Simulation summary

Task: estimate the transition-state theory on r²SCAN+rVV10 result for the reaction [C3H4F3S]* + HfCl4 → Cl* + [C3H4F3S]HfCl3 at a full inhibitor layer of CF3C2H4SH (bound by CF3C2H4SH → C3H4SF3* + ½ H2; 6.1 per nm²) on bare W(110) (1.48 nm² cell, gas at 10 Pa) (remark: not checked against measurements; a structure isn't fully relaxed; from a constrained structure, not a true saddle; the final products' energy is unknown; with estimated vibrations).
Answer: log10 of the net rate per site in s⁻¹ at 150 °C, for this reaction in the absence of competing ones -53.4, log10 of the net rate per site in s⁻¹ at 250 °C, for this reaction in the absence of competing ones -43.5 and log10 of the net rate per site in s⁻¹ at 350 °C, for this reaction in the absence of competing ones -36.7

Q: What does transition-state theory on rev-vdW-DF2//r²SCAN+rVV10 give for the reaction MoCl5 → MoCl4* + Cl* at a full inhibitor layer of 1,2-ethanedithiol (bound by ethanedithiol → C2H5S2* + ½ H2; 3.4 per nm²) on bare TiN(100) slab (at a gas pressure of 10 Pa, in a 1.78 nm² simulation cell) (remark: not checked against measurements; from a constrained structure, not a true saddle; its electronic state is in doubt; other bonds change too; the adsorbed precursor is ionized, so this holds only at about one per cell; the inhibitors move aside, over an unknown barrier; the rate leaves out the wait in a deeper state, so may be far too fast; the reference layer relaxed to a lower form; the top may be a constrained point on the way into the layer; with estimated vibrations)?
A: The Arrhenius activation energy of the surface reaction starting from the adsorbed state at 400 °C is 0.40 eV and the log10(k/s⁻¹) from the adsorbed state at 400 °C is 8.2.

Q: What does r²SCAN+rVV10 give for the reaction Mo(CO)6 → Mo(CO)5* + CO on α-cristobalite SiO2(101) with a surface Si-H density of 4.9 nm⁻² (simulation cell cross-section 1.63 nm²) (remark: not checked against measurements)?
A: The reaction energy with the products still adsorbed, referenced to the separated reactants is 0.84 eV, the ΔE_r for non-interacting reactants going to non-interacting products is 0.97 eV and the energy cost of desorbing the volatile by-product is 0.12 eV.

Task: estimate the r²SCAN+rVV10 result for H2O adsorbed on a full inhibitor layer of (diethylamino)trimethylsilane (bound by SiMe3(NEt2) → SiC7H18N* + ½ H2; 1.9 per nm²) on bare Ru(0001) (1.57 nm² cell) (remark: includes a rearrangement of the surface).
Answer: nearest-neighbour distance from the molecule's H to surface Ru 2.70 angstrom and net Bader charge on the adsorbed molecule -0.07 e

Task: estimate the transition-state theory on r²SCAN+rVV10 result for tetrakis(dimethylamido)hafnium adsorbed on a full inhibitor layer of isopropanol (bound by iPrOH → C3H7O* + ½ H2; 3.4 per nm²) on Cu (111), bare (at a gas pressure of 10 Pa, in a 1.48 nm² simulation cell) (remark: not checked against measurements; with estimated vibrations).
Answer: log10(equilibrium coverage) of the molecularly adsorbed species at 250 °C, as a fraction of sites and with reactions neglected -9.9

Task: estimate the transition-state theory on optB88-vdW//r²SCAN+rVV10 result for the reaction Mo(PhEt)2 → Mo(PhEt)* + PhEt (Mo(PhEt)2 = bis(ethylbenzene)molybdenum) on amorphous MoO3 with an OH density of 4.1 nm⁻², as a model of native Mo oxide (at a gas pressure of 10 Pa, in a 1.46 nm² simulation cell) (remark: r2SCAN+rVV10 missed its lab check on sticking probabilities; a lower path may exist; an upper limit; from a constrained structure, not a true saddle; one patch of a glass that a learned potential made; the final products' energy is unknown; the product isn't quite the equation's; with estimated vibrations).
Answer: log10 of the net rate per site in s⁻¹ at 150 °C, for this reaction in the absence of competing ones 2.9, log10 of the net rate per site in s⁻¹ at 250 °C, for this reaction in the absence of competing ones 4.0, log10 of the net rate per site in s⁻¹ at 350 °C, for this reaction in the absence of competing ones 4.1 and log10 of the net rate per site in s⁻¹ at 450 °C, for this reaction in the absence of competing ones 4.0

Task: estimate the optB88-vdW//r²SCAN+rVV10 result for the reaction PH2(tBu) → PH2* + tBu* (PH2(tBu) = (tert-butyl)phosphine) on bare Ge(100) slab with buckled Ge–Ge dimers in p(2×2) periodicity (simulation cell cross-section 1.28 nm²) (remark: not checked against measurements).
Answer: reaction energy with the products still adsorbed, referenced to the separated reactants -1.45 eV

Task: estimate the rev-vdW-DF2//r²SCAN+rVV10 result for the reaction Ru(tmm)(CO)2* + H2 → Ru(tmm)(CO)2(H2) (which leaves the surface) on amorphous HfO2 with 6.7 OH per nm², carrying the product of Ru(tmm)(CO)3 → Ru(tmm)(CO)2* + CO (simulation cell cross-section 1.19 nm²) (remark: not checked against measurements; one patch of a glass that a learned potential made; the reference surface relaxed to a lower form).
Answer: apparent barrier (transition state vs. separated reactants) 0.50 eV, reaction energy with the products still adsorbed, referenced to the separated reactants -0.12 eV, ΔE_r for non-interacting reactants going to non-interacting products 0.43 eV and energy cost of desorbing the volatile by-product 0.55 eV